First-principles data

Formula; Space group; Case; Method; Remark; Result
Ge₅Si₃; Cm, No. 8; under biaxial strain of +1% in the (001) plane; DFT (LDA); -; "energy difference ΔE with respect to the unstrained lattice 2.187 meV per atom; direction-averaged in-plane stress σ_ip (positive for tension) 1.625 GPa"
SnSb₂Te₄; -; isolated sheet, biaxial in-plane strain ε = +0.8%; PET-OMat-S (machine-learned potential); -; "energy difference ΔE with respect to the unstrained lattice 0.795 meV per atom; average in-plane stress (tensile positive) 0.655 N/m"
PbSiGe₂; P3m1, No. 156; under biaxial strain of -1.5% in the (0001) plane; DFT (r2SCAN); doubtful: it includes the strain energy of another functional's geometry; energy difference ΔE with respect to the unstrained lattice 0.172 meV per atom
Cu₂Al₂Se₃Te; C2, No. 5; under uniaxial strain of +1.6% in the [100] direction; PET-OMAD-S (machine-learned potential); -; "energy difference ΔE with respect to the unstrained lattice 1.032 meV per atom; uniaxial stress σ (positive in tension) 0.922 GPa"
wurtzite GaAs; P6₃mc, No. 186; under uniaxial strain of +2.4% in the [11-20] direction; GFN1-xTB (tight binding); -; "energy difference ΔE with respect to the unstrained lattice 3.255 meV per atom; uniaxial stress σ (positive in tension) 1.784 GPa"
Nb₂CuAl; Pmmm, No. 47; under biaxial strain of +1% in the (001) plane; PET-MAD-S 1.6 (machine-learned potential); -; "energy difference ΔE with respect to the unstrained lattice 2.698 meV per atom; direction-averaged in-plane stress σ_ip (positive for tension) 2.607 GPa"
Sc₂InN₃; P4/mmm, No. 123; under uniaxial strain of +3% in the [001] direction; DFT-PBEsol; -; "energy difference ΔE with respect to the unstrained lattice 7.987 meV per atom; uniaxial stress σ (positive in tension) 6.976 GPa"
cubic AlP; -; +3.38% shear deformation between [110] and [001]; PET-OMAD-S (machine-learned potential); -; "energy difference ΔE with respect to the unstrained lattice 4.158 meV per atom; shearing stress 1.900 GPa"
K₂CuSb; Cmcm, No. 63; (001) in-plane biaxial strain of +2%, no out-of-plane cell relaxation; PET-OMAD-S (machine-learned potential); -; "energy difference ΔE with respect to the unstrained lattice 3.264 meV per atom; direction-averaged in-plane stress σ_ip (positive for tension) 0.797 GPa"
CdZnSnGeO₆; R3, No. 146; +3.6% shear deformation between [0001] and [1-100]; SevenNet-l3i5 (machine-learned potential); -; "energy difference ΔE with respect to the unstrained lattice 1.003 meV per atom; shearing stress 0.751 GPa"
perovskite-type RbNbO3; Amm2; -4.5% biaxial strain in the (001) plane, other dimensions held; DFT-PBEsol; -; "energy difference ΔE with respect to the unstrained lattice 71.30 meV per atom; direction-averaged in-plane stress σ_ip (positive for tension) -20.72 GPa"
NaInO₂; R-3m, No. 166; under uniaxial strain of +1% in the [11-20] direction; MACE-MPA-0 (machine-learned potential); -; "energy difference ΔE with respect to the unstrained lattice 0.654 meV per atom; uniaxial stress σ (positive in tension) 1.604 GPa"
SiGe; P3m1, No. 156; under biaxial strain of -1% in the (10-10) plane; DFT-PBEsol; -; "energy difference ΔE with respect to the unstrained lattice 2.497 meV per atom; direction-averaged in-plane stress σ_ip (positive for tension) -1.853 GPa"
clausthalite (PbSe); -; under uniaxial strain of +1.6% in the [110] direction; DFT (LDA); -; "energy difference ΔE with respect to the unstrained lattice 0.949 meV per atom; uniaxial stress σ (positive in tension) 0.855 GPa"
Ge₅SiN₈; I-4, No. 82; +6.75% shear deformation between [100] and [001]; MACE-MPA-0 (machine-learned potential); -; "energy difference ΔE with respect to the unstrained lattice 21.38 meV per atom; shearing stress 8.950 GPa"
Hf₃ZrO₈; P-42m, No. 111; under biaxial strain of -1.5% in the (001) plane; PET-OMAD-S (machine-learned potential); -; "energy difference ΔE with respect to the unstrained lattice 8.848 meV per atom; direction-averaged in-plane stress σ_ip (positive for tension) -8.905 GPa"
SrSnO₃; Imma, No. 74; under biaxial strain of -3% in the (001) plane; rigid-ion Morse (force field); -; "energy difference ΔE with respect to the unstrained lattice 23.11 meV per atom; direction-averaged in-plane stress σ_ip (positive for tension) -9.630 GPa"
AlB₃N₄; Pm, No. 6; +3.6% shear deformation between [100] and [010]; GFN1-xTB (tight binding); -; "energy difference ΔE with respect to the unstrained lattice 5.709 meV per atom; shearing stress 6.292 GPa"
W3NbS8; P-6m2; +3% biaxial strain in the (0001) plane; PBE+D3(BJ); -; "energy difference ΔE with respect to the unstrained lattice 26.16 meV per atom; direction-averaged in-plane stress σ_ip (positive for tension) 7.724 GPa"
LiCuS; P6₃/mmc, No. 194; under biaxial strain of +3% in the (0001) plane; PET-OMat-S+D3(BJ) (machine-learned potential); doubtful: it relaxed to a cell whose proportions differ from the given one's by over 8%; "energy difference ΔE with respect to the unstrained lattice 17.00 meV per atom; direction-averaged in-plane stress σ_ip (positive for tension) 6.249 GPa"
W₂Ag; Fmmm, No. 69; under uniaxial strain of +1.5% in the [100] direction; PET-OMAD-S (machine-learned potential); -; "energy difference ΔE with respect to the unstrained lattice 1.956 meV per atom; uniaxial stress σ (positive in tension) 2.604 GPa"
Mo₂SSe₃; -; isolated sheet, uniaxial strain ε_xx = +1.5%, x ∥ shortest lattice vector; DFT-PBEsol; -; "energy difference ΔE with respect to the unstrained lattice 2.218 meV per atom; in-plane uniaxial stress (+ tensile, − compressive) 1.662 N/m"
alpha-quartz GeO2; P3221; +1% biaxial strain in the (10-10) plane; rigid-ion Morse (force field); -; "energy difference ΔE with respect to the unstrained lattice 0.343 meV per atom; direction-averaged in-plane stress σ_ip (positive for tension) 0.273 GPa"
CoNi₄Si₁₀; R-3m, No. 166; (0001) in-plane biaxial strain of +2.4%, no out-of-plane cell relaxation; PET-OMat-S (machine-learned potential); -; "energy difference ΔE with respect to the unstrained lattice 14.92 meV per atom; direction-averaged in-plane stress σ_ip (positive for tension) 7.364 GPa"
In4Al3P3As4; R3m; -1% biaxial strain in the (0001) plane; GFN1-xTB (tight binding); -; "energy difference ΔE with respect to the unstrained lattice 1.624 meV per atom; direction-averaged in-plane stress σ_ip (positive for tension) -1.047 GPa"
Pb3SnSTe3; P4/mmm; +0.5% biaxial strain in the (001) plane; SevenNet-l3i5 (machine-learned potential); -; "energy difference ΔE with respect to the unstrained lattice 0.521 meV per atom; direction-averaged in-plane stress σ_ip (positive for tension) 0.503 GPa"
chalcopyrite CdGeAs₂; -; under biaxial strain of +0.75% in the (001) plane; DFT (r2SCAN); -; "energy difference ΔE with respect to the unstrained lattice 0.679 meV per atom; direction-averaged in-plane stress σ_ip (positive for tension) 0.584 GPa"
Ga₃AlN₄; P-43m, No. 215; (001) in-plane biaxial strain of +2%, no out-of-plane cell relaxation; GFN1-xTB (tight binding); -; "energy difference ΔE with respect to the unstrained lattice 6.671 meV per atom; direction-averaged in-plane stress σ_ip (positive for tension) 3.960 GPa"
HfGe₂SiO₈; Pm, No. 6; under biaxial strain of +0.8% in the (001) plane; DFT-PBEsol; -; "energy difference ΔE with respect to the unstrained lattice 1.441 meV per atom; direction-averaged in-plane stress σ_ip (positive for tension) 2.944 GPa"
AlSb; F-43m; +3% biaxial strain in the (111) plane; DFT (r2SCAN); -; "energy difference ΔE with respect to the unstrained lattice 18.73 meV per atom; direction-averaged in-plane stress σ_ip (positive for tension) 3.392 GPa"
VNb₅N₆; P-6m2, No. 187; (11-20) in-plane biaxial strain of +2%, no out-of-plane cell relaxation; PET-OMAD-S (machine-learned potential); -; "energy difference ΔE with respect to the unstrained lattice 17.34 meV per atom; direction-averaged in-plane stress σ_ip (positive for tension) 13.23 GPa"
TaPbSe₂; P-6m2, No. 187; under uniaxial strain of -1% in the [11-20] direction; PET-MAD-S 1.6 (machine-learned potential); -; "energy difference ΔE with respect to the unstrained lattice 0.753 meV per atom; uniaxial stress σ (positive in tension) -1.012 GPa"